Calculated properties

When trigonal HfMn2O6 [P-31m] is calculated with DFT-r2SCAN, the max. atomic moment is 2.46 μ_B, the saturation magnetisation μ_0M_s is 0.00 T and the magnetic energy difference ΔE = E_other − EFM (lowest-energy other order) is -7 meV per magnetic atom. We ran DFT-r2SCAN on Ba3ZnO [Cmcm] and found that its max. atomic moment is 0.21 μ_B, its saturation magnetisation μ_0M_s is 0.00 T, its absolute spin polarisation at the Fermi level is 0.00 % and its magnetic energy difference ΔE = E_other − EFM (lowest-energy other order) is -28 meV per magnetic atom. When CuIn11W12O48 [Cm] is calculated with r2SCAN+U (remark: the magnetic order is undecided), the max. atomic moment is 0.63 μ_B and the saturation magnetisation μ_0M_s is 0.13 T. We ran DFT-r2SCAN on LiFe5As4 [C2/m] and found that its max. atomic moment is 2.97 μ_B, its saturation magnetisation μ_0M_s is 0.98 T, its absolute spin polarisation at the Fermi level is 15 % and its magnetic energy difference ΔE = E_other − EFM (lowest-energy other order) is 5 meV per magnetic atom. When Fe4GaB4 [Immm] is calculated with DFT-r2SCAN, the max. atomic moment is 2.07 μ_B, the saturation magnetisation μ_0M_s is 1.05 T, the absolute spin polarisation at the Fermi level is 48 % and the magnetic energy difference ΔE = E_other − EFM (lowest-energy other order) is 23 meV per magnetic atom. We ran DFT-r2SCAN on tetragonal BiAl2Mn3 [P4/nmm] and found that its max. atomic moment is 3.69 μ_B, its saturation magnetisation μ_0M_s is 0.00 T, its absolute spin polarisation at the Fermi level is 0.00 % and its magnetic energy difference ΔE = E_other − EFM (lowest-energy other order) is -46 meV per magnetic atom. We ran r2SCAN+rVV10 on orthorhombic NbBr3 [Pmmn] and found that its max. atomic moment is 0.59 μ_B, its saturation magnetisation μ_0M_s is 0.00 T and its magnetic energy difference ΔE = E_other − EFM (lowest-energy other order) is -8 meV per magnetic atom. When rhombohedral Ni7MgGe4O16 [R-3m] is calculated with DFT-HSE06 (remark: the magnetic order is undecided), the max. atomic moment is 1.72 μ_B, the saturation magnetisation μ_0M_s is 0.08 T and the magnetic energy difference ΔE = E_other − EFM (lowest-energy other order) is -3 meV per magnetic atom. When orthorhombic Ti3FeMg2N6 [Imma] is calculated with DFT-r2SCAN, the max. atomic moment is 3.44 μ_B, the saturation magnetisation μ_0M_s is 0.00 T, the absolute spin polarisation at the Fermi level is 0.00 % and the magnetic energy difference ΔE = E_other − EFM (lowest-energy other order) is -30 meV per magnetic atom. We ran DFT-r2SCAN on tetragonal Ga4Co2Fe [I4/mmm] and found that its max. atomic moment is 1.96 μ_B, its saturation magnetisation μ_0M_s is 0.03 T and its absolute spin polarisation at the Fermi level is 64 %. When m-Nb12O29 is calculated with DFT-r2SCAN (remark: the magnetic order is undecided), the max. atomic moment is 0.10 μ_B, the saturation magnetisation μ_0M_s is 0.03 T and the absolute spin polarisation at the Fermi level is 57 %. When LiGdHg10Se4S8 [P1] is calculated with r2SCAN+rVV10 (remark: the magnetic order is undecided), the max. atomic moment is 6.97 μ_B, the saturation magnetisation μ_0M_s is 0.13 T and the magnetic energy difference ΔE = E_other − EFM (lowest-energy other order) is 0.0 meV per magnetic atom. When orthorhombic PaCa2B6C6 [Pbam] is calculated with DFT-PBEsol (remark: the magnetic order is undecided), the max. atomic moment is 0.20 μ_B, the saturation magnetisation μ_0M_s is 0.03 T, the absolute spin polarisation at the Fermi level is 9 % and the magnetic energy difference ΔE = E_other − EFM (lowest-energy other order) is 0.0 meV per magnetic atom. When rhombohedral Ti6BaO12 [R-3] is calculated with DFT-r2SCAN, the max. atomic moment is 0.22 μ_B and the saturation magnetisation μ_0M_s is 0.10 T. When orthorhombic VP2O7 [P212121] is calculated with DFT-r2SCAN, the max. atomic moment is 0.79 μ_B, the saturation magnetisation μ_0M_s is 0.09 T and the magnetic energy difference ΔE = E_other − EFM (lowest-energy other order) is 4 meV per magnetic atom. We ran r2SCAN+U+rVV10 on triclinic Cu5O5N [P-1] and found that its max. atomic moment is 0.64 μ_B, its saturation magnetisation μ_0M_s is 0.00 T and its magnetic energy difference ΔE = E_other − EFM (lowest-energy other order) is -43 meV per magnetic atom. We ran DFT-r2SCAN on Sm6ReO12 [R-3] (remark: 4f moments left out; the magnetic order is undecided) and found that its max. atomic moment is 0.46 μ_B, its saturation magnetisation μ_0M_s is 0.04 T and its magnetic energy difference ΔE = E_other − EFM (lowest-energy other order) is 0.0 meV per magnetic atom. When triclinic Ti5Li11O16 [P-1] is calculated with DFT-r2SCAN (remark: the magnetic order is undecided), the max. atomic moment is 0.71 μ_B, the saturation magnetisation μ_0M_s is 0.04 T and the magnetic energy difference ΔE = E_other − EFM (lowest-energy other order) is 0.0 meV per magnetic atom. We ran DFT-r2SCAN on CsRbGd2O4 [Pmmn] and found that its max. atomic moment is 6.86 μ_B, its saturation magnetisation μ_0M_s is 0.00 T and its magnetic energy difference ΔE = E_other − EFM (lowest-energy other order) is -4 meV per magnetic atom. When ZrFe24Ni23 [Fmmm] is calculated with DFT-PBEsol, the max. atomic moment is 2.54 μ_B, the saturation magnetisation μ_0M_s is 1.63 T, the absolute spin polarisation at the Fermi level is 30 % and the magnetic energy difference ΔE = E_other − EFM (lowest-energy other order) is 57 meV per magnetic atom. When cubic Fe6CoCuSr8O24 [Pm-3m] is calculated with DFT-r2SCAN, the max. atomic moment is 2.88 μ_B, the saturation magnetisation μ_0M_s is 0.62 T, the absolute spin polarisation at the Fermi level is 34 % and the magnetic energy difference ΔE = E_other − EFM (lowest-energy other order) is 6 meV per magnetic atom. When orthorhombic GaCo35Y11CeB24 [Amm2] is calculated with DFT-r2SCAN (remark: the magnetic order is undecided), the max. atomic moment is 0.79 μ_B, the saturation magnetisation μ_0M_s is 0.01 T and the absolute spin polarisation at the Fermi level is 4 %. We ran DFT-HSE06 on CuHf3V8O24 [P-1] and found that its max. atomic moment is 0.73 μ_B, its saturation magnetisation μ_0M_s is 0.00 T and its magnetic energy difference ΔE = E_other − EFM (lowest-energy other order) is -14 meV per magnetic atom. We ran DFT-r2SCAN on AlTi6O3 [R-3m] and found that its max. atomic moment is 0.46 μ_B, its saturation magnetisation μ_0M_s is 0.00 T, its absolute spin polarisation at the Fermi level is 0.00 % and its magnetic energy difference ΔE = E_other − EFM (lowest-energy other order) is -20.8 meV per magnetic atom. We ran DFT-r2SCAN on orthorhombic Pt2ULa [Pmmn] and found that its max. atomic moment is 2.27 μ_B, its saturation magnetisation μ_0M_s is 0.00 T, its absolute spin polarisation at the Fermi level is 0.00 % and its magnetic energy difference ΔE = E_other − EFM (lowest-energy other order) is -49 meV per magnetic atom. When trigonal V4BeCa7O12 [P3m1] is calculated with DFT-HSE06 (remark: the magnetic order is undecided), the max. atomic moment is 2.22 μ_B, the saturation magnetisation μ_0M_s is 0.00 T and the magnetic energy difference ΔE = E_other − EFM (lowest-energy other order) is -90 meV per magnetic atom. When Ru2TaSi [Fm-3m] is calculated with DFT-r2SCAN (remark: the magnetic order is undecided), the max. atomic moment is 0.43 μ_B, the saturation magnetisation μ_0M_s is 0.18 T, the absolute spin polarisation at the Fermi level is 85 % and the magnetic energy difference ΔE = E_other − EFM (lowest-energy other order) is 0.0 meV per magnetic atom. When rhombohedral W2Cr2O9 [R-3c] is calculated with r2SCAN+U, the max. atomic moment is 2.36 μ_B, the saturation magnetisation μ_0M_s is 0.00 T and the magnetic energy difference ΔE = E_other − EFM (lowest-energy other order) is -74 meV per magnetic atom. When monoclinic Sn2Cu7K2O12 [C2/m] is calculated with r2SCAN+U+rVV10, the max. atomic moment is 0.72 μ_B, the saturation magnetisation μ_0M_s is 0.00 T and the magnetic energy difference ΔE = E_other − EFM (lowest-energy other order) is -3 meV per magnetic atom. We ran DFT-r2SCAN on monoclinic Pd3Fe7 [C2/m] and found that its max. atomic moment is 3.14 μ_B, its saturation magnetisation μ_0M_s is 1.90 T, its absolute spin polarisation at the Fermi level is 64 % and its magnetic energy difference ΔE = E_other − EFM (lowest-energy other order) is 31.2 meV per magnetic atom. When monoclinic PdFe [P2/m] is calculated with DFT-r2SCAN, the max. atomic moment is 3.28 μ_B, the saturation magnetisation μ_0M_s is 1.44 T, the absolute spin polarisation at the Fermi level is 60 % and the magnetic energy difference ΔE = E_other − EFM (lowest-energy other order) is 35 meV per magnetic atom. In the lab, PdFe (CuAuI type, P4/mmm) shows an ordered moment of 2.85 μB (for Fe). In the lab, PdFe (L1_0, P4/mmm) shows a saturation magnetisation of 1.382 T (298 K). We ran DFT-r2SCAN on orthorhombic U7ThMn2N16 [Amm2] and found that its max. atomic moment is 2.51 μ_B, its saturation magnetisation μ_0M_s is 0.07 T and its magnetic energy difference ΔE = E_other − EFM (lowest-energy other order) is -142 meV per magnetic atom.